Q: What does r2SCAN+rVV10 give for monoclinic potassium tetratitanate (space group No. 12)?
A: The magnetic moment per atom is 0.00 Bohr magnetons per atom.